DFT-PBEsol run on rhombohedral ordered Ga0.4Al0.6As0.4Sb0.6 (R3m) finished: volume = 26.5 Å³ per atom
optB88-vdW run on L12 NbRu3 (Pm-3m), Li substituting for Ru, 1 in 24 finished: N(E) within ~0.4 eV of EF = 1.071 states/eV per atom